crystal & space group & case & functional & remark & result \\
\hline
Ta2W3Mo2 & R-3m & (10-11) slab, film thickness 11.4 Å & BLYP & - & mean density of states in a window of roughly ±0.2 eV centred on EF 0.738 states/eV per atom \\
CaCoPdGe2 & I-4m2 & neutral germanium-on-palladium antisite defect (Ge_Pd), 25-atom supercell, referenced to the pure elements & r2SCAN & doubtful & E_f 1.69 eV \\
Ta4Ga2C & Pbam & (100) surface, 10.8 Å film & r2SCAN+SOC & - & WF 4.25 eV \\
MgVI4 & R-3m & Li substituting for Mg, 1 in 4 & r2SCAN+D3(BJ) & doubtful: the moment doesn't fit the electron count, so bands are partly filled on this k-mesh & total spin magnetic moment of the cell 11.15 μB; largest local spin magnetic moment μ_spin 2.731 μB \\
MnCoZn2 & I4/mmm & (100) surface, 5.5 Å film & r2SCAN & - & mean density of states in a window of roughly ±0.2 eV centred on EF 0.380 states/eV per atom; spin polarisation in the vicinity of the Fermi level -16.97 %; largest local spin magnetic moment μ_spin 3.967 μB \\
Hf5ZrC3O2 & P1 & - & MACE-MPA-0 (machine-learned potential) & - & formation enthalpy -1.58 eV per atom \\
Sc4Pd2Al & R-3m & (0001) slab, film thickness 7.3 Å & MS-B86bl & - & WF 2.56 eV \\
LiHg2AlSe4 & I-4 & silver incorporated on the mercury sublattice (Ag_Hg) (site 1 of 2), sublattice concentration 1/10 & PBEsol & doubtful & total spin magnetic moment of the cell 0.387 μB; largest local spin magnetic moment μ_spin 0.051 μB \\
Cd3HgS3Se & Cm & (010) surface, 10.4 Å film & r2SCAN+D4 & - & conduction band minimum below the vacuum level 4.37 eV \\
MgNi4Ga3 & R-3m & silicon incorporated on the gallium sublattice (Si_Ga) (8-fold site), sublattice concentration 1/12 & optPBE-vdW & - & energy of substitution -0.12 eV \\
MoGe5N8 & Pmma & close pair & LDA & doubtful: it includes the strain energy of another functional's geometry & energy change ΔE on forming the pair from isolated defects -1.926 eV \\
Ti2Cr2C3N & R-3m & (11-20) slab, film thickness 7.3 Å & HISS & - & calculated band gap 0.00 eV \\